Simulation summary

We ran DFT (PBE) on the (111) surface plane of Fe<sub>3</sub>Ge (space group Pm-3m) (8.3 Å film) and found that its density of states within about 0.2 eV of the Fermi level is 0.655 states/eV per atom, its spin polarisation near the Fermi level is -55.76 % and its largest spin moment on one atom is 2.305 μB.
We ran DFT (PBEsol) on the (100) surface plane of TiTaN (space group Cmmm) (10.5 Å film) and found that its density of states within about 0.2 eV of the Fermi level is 0.791 states/eV per atom.